Calculated properties

Crystal, System, Theory, Remark, Result
amorphous In-Ga-Zn oxide (In:Ga:Zn = 1:3:2), "O atom (neighbours Ga at 1.85 Å (which has 4 O), Ga at 1.99 Å (4 O), Zn at 1.99 Å (4 O), In at 2.37 Å (5 O); 2.45 Å from the defect) at an O vacancy (charge 0; the missing O was bonded to 2 In and 1 Ga; nearest metals In at 1.6 Å, Ga at 1.9 Å, In at 2.0 Å, Ga at 3.2 Å and Ga at 3.2 Å)", LAK on r2SCAN geometries, such values missed their lab check; a learned potential made the glass, ¹⁷O QCC (C_Q) -2.59 MHz; asymmetry η_Q of the quadrupole coupling tensor 0.77
cleavage of the Si–O bond by aqueous H2F3⁻ in the Si(OH)2F-OSi(OH)3 cluster model of SiO2, "3 extra explicit H2O, [etchant] = 1 M, associative pathway", ωB97M-V/SMD//B3LYP-D4, this method missed its lab check, "G_rel of the reactant complex (RC) at 25 °C, with the infinitely separated reactants set to zero 5.8 kJ mol⁻¹; Gibbs activation energy ΔG‡ of TS1 measured from the separate reactants (2 H transfers with formation of the Si-F bond, 25 °C) 18.6 kJ mol⁻¹; G(first intermediate, adduct) − G(separated reactants) at 25 °C -1.4 kJ mol⁻¹; relative free energy of the second transition structure (H transfer) at 25 °C, with the sum of the isolated reactants set to zero 18.2 kJ mol⁻¹; free energy of intermediate 2 (an adduct) with respect to the isolated reactants at 25 °C 16.6 kJ mol⁻¹; relative Gibbs energy of TS3 (Si-O scission, 25 °C, separated reactants = 0) 20.2 kJ mol⁻¹"
two-atom system of uncharged Ag and Cd in free space, "lowest state identified, spin-unrestricted SCF", scalar-relativistic MP2, unlike r2SCAN's, 2M_S at R = 0.9 Å 1
the gas-phase dissociative ionization e⁻ + AlCl2(NC4H8) → AlCl2 + NC4H8⁺ (rearranged) + 2 e⁻, ligand: pyrrolidino, B2GP-PLYP-D3(BJ)//ωB97X-D3(BJ), not checked against measurements, thermochemical threshold at 0 K 9.16 eV
"Si(100)-2×1 covered by OH and H (one each per dimer), same-side OH arrangement along the dimer row", "reaction O-H* + O-AlCl2* → (O)2AlCl* + HCl (later ligand exchange; following O-H* + AlCl3 → O-AlCl2* + HCl; the grafted Al is bonded to one O and one OH of the surface), surface supercell of 1.18 nm²", HSE06-D3(BJ)//r2SCAN+rVV10, r2SCAN+rVV10 missed its lab check on barriers, "activation energy 1.10 eV; reverse barrier from the adsorbed products 0.09 eV; ΔE‡_overall, largest rise from any state to a subsequent one, desorption step included 1.61 eV"
hydroxyl-terminated α-Al2O3(0001) at a bridging OH coverage of 15.3 nm⁻², "C atom (in C2H7OSi; bonded to 3 H and Si; one of 2 alike) of the adsorbed product of the step O-SiMe2(NMe2)* + H2O → O-SiMe2(OH)* + HNMe2 (earlier: SiMe2(NMe2)2 binds at O-H and loses NMe2 as HNMe2), at a coverage of 0.73/nm²", r2SCAN ΔSCF on r2SCAN+rVV10 geometries, "its lab check passed, but had no case like this; the product may have lower forms", binding energy E_b of the carbon 1s level with respect to the vacuum level of the surface without adsorbates (calibrated to one measured line) 288.44 eV
α-quartz O2Si, "mercury substituting for silicon, spin-polarized, total moment 0 μB at charge state 0 and 1 μB at charge state -1, not the lowest-energy structure but a metastable one at charge state -1", r2SCAN, a lower electronic state was found; such energies were too low in their lab check, vertical emission energy for radiative capture of an electron by the defect in charge state 0 0.12 eV; vertical photoionization energy for electron emission from charge state -1 5.93 eV; vertical emission energy for radiative hole capture at charge state -1 0.68 eV; vertical photoionization energy for hole emission from charge state 0 6.49 eV
surface reaction CH3N(CH2)CH3_ads → CH3N(CH)CH3_ads + H_ads on single-crystal Ir(111), -, optB88-vdW//rev-vdW-DF2, not checked against measurements, reaction energy at infinite separation of the adsorbed species -0.18 eV
the reaction AlH(CH3)2Cl* → AlH(CH3)2* + Cl* on Al-terminated Al3Ta(110), -, RPBE//rev-vdW-DF2, -, "forward barrier E_a,fwd, referenced to the adsorbed reactant 0.75 eV"
beta-N4Si3, "manganese substituting for silicon, lowest-energy structure taken separately for each charge", r2SCAN, the supercell may bias an open shell's anisotropy; not checked against measurements, "strain derivative of the formation energy in charge state 0 under tensile biaxial strain in the (001) plane -26 meV/%; strain sensitivity of the defect formation energy under [100] uniaxial tensile stress, signed minimum over orientations (q = 0) -18 meV/%; strain sensitivity of the defect formation energy under [100] uniaxial tensile stress, signed maximum over orientations (q = 0) -1 meV/%"
wurtzite AlN doped with 4.17% Y on the cation sites, "cell and ions relaxed to zero stress, single Al46Y2N48 SQS cell", HSE06, -, v_L along c at constant D 10.60 km s⁻¹
amorphous Ga-Zn-O with Ga:Zn = 2:1, "Zn atom (bonded to 4 O; 2.50 Å from the defect) at an O vacancy holding two H (charge +2; as one H on metal and a hydroxyl; the missing O was bonded to 3 Ga; nearest metals Ga at 1.6 Å, Ga at 2.0 Å, Ga at 2.3 Å, Zn at 3.1 Å and Ga at 3.2 Å)", LAK on r2SCAN geometries, such values missed their lab check; a learned potential made the glass, ⁶⁷Zn quadrupolar coupling constant C_Q 33.1 MHz